DFT results

Sr$_2$Mn$_3$Sb$_2$O$_2$ (I4/mmm), in the ferromagnetic phase
functional: MS-PBEl
remark: doubtful: it includes the strain energy of another functional's geometry
ΔE$_f$: -1.20 eV per atom

Pb2AlGaSn2H2 (P3m1)
functional: DFT-LDA
remark: doubtful: it includes the strain energy of another functional's geometry
ΔE$_f$: 0.14 eV per atom

Cu2PbS2Te (Imm2)
functional: MACE-MPA-0 (machine-learned potential)
remark: doubtful: it relaxed to a cell whose proportions differ from the given one's by over 8%
ΔE$_f$: -0.19 eV per atom

TiRhCoGe (R3m)
functional: GGA-PBEsol
ΔE$_f$: -0.61 eV per atom

Ba$_2$Mg$_4$InSn$_3$ (P$\bar{4}$m2)
functional: PET-OMat-S (machine-learned potential)
ΔE$_f$: -0.46 eV per atom

Cu$_3$In$_2$ (Fddd)
functional: r2SCAN meta-GGA
ΔE$_f$: 0.17 eV per atom

MgTaCoAu (P4mm)
functional: PET-OMat-S (machine-learned potential)
ΔE$_f$: -0.19 eV per atom

MgSc3Au2 (P4/mmm)
functional: GGA-PBEsol
ΔE$_f$: -0.57 eV per atom

Al$_3$BAs$_3$Sb (Amm2)
functional: HSE06 hybrid DFT
remark: doubtful: it includes the strain energy of another functional's geometry
ΔE$_f$: -0.30 eV per atom

Ba2PbSe4 (I4/mmm)
functional: GGA-PBEsol
ΔE$_f$: -1.08 eV per atom

TiAlN$_2$ (R$\bar{3}$m)
functional: SCAN
remark: doubtful: it includes the strain energy of another functional's geometry
ΔE$_f$: -1.63 eV per atom

SrSbAsO$_6$ (P$\bar{3}$1c)
functional: SevenNet-l3i5 (machine-learned potential)
ΔE$_f$: -1.84 eV per atom

HgZn$_2$S$_2$Se (R3m)
functional: PET-OMAD-S+D3(BJ) (machine-learned potential)
ΔE$_f$: -0.55 eV per atom

L21 UNi$_2$In
functional: MACE-MPA-0 (machine-learned potential)
ΔE$_f$: -0.10 eV per atom

ZnPd$_2$Ag (Fm$\bar{3}$m)
functional: AM05
ΔE$_f$: -0.31 eV per atom

SrAuGe$_2$ (Cmcm)
functional: GGA-PBEsol
ΔE$_f$: -0.55 eV per atom